Calculated properties

| crystal | symmetry | case | method | result | measured |
|---|---|---|---|---|---|
| chalcopyrite MgSiP2 | I-42d | - | DD-PBE0 | onset of strong absorption (10 per μm) 3.366 eV; reflectance at 589 nm 25.51 %; refractive index at 589 nm 3.041; extinction coefficient at 589 nm 0.000; refractive index at 193 nm 1.918; extinction coefficient at 193 nm 2.657 | - |
| Nb2TaAu2 | I4/mmm | - | LDA | theoretical band gap 0.00 eV | - |
| lithium carbodiimide | No. 139 | +0.5% (001) biaxial strain | GGA-PBEsol | lattice constant a 3.676 Å; lattice constant c 8.666 Å; density 1.529 g/cm³; mean distance to the nearest neighbour 1.565 Å; shortest distance from N to its first shell of neighbours 1.235 Å; longest distance from N to its first shell of neighbours 1.235 Å | unstrained Li2CN2 (tetragonal, I4/mmm): a = 3.69, c = 8.67 Å, density 1.51 g/cm³ |
| GaAl4P4Bi | R3m | - | TPSS | theoretical band gap 0.00 eV | - |
| Pd2Zn3 | No. 164 | - | GGA-PBEsol | volume 15.6 Å³/atom | - |
| SrYMg4Pt2 | No. 38 | under uniaxial strain of +2% in the [100] direction | r²SCAN+SOC | density of states within about 0.2 eV of the Fermi level 0.522 states/eV per atom | - |
| Pt2Fe5Pd3 | No. 10 | - | r²SCAN | magnetic moment 1.76 μB/atom | - |
| PtZn2Ge | No. 194 | - | r²SCAN | formation energy -0.27 eV/atom | - |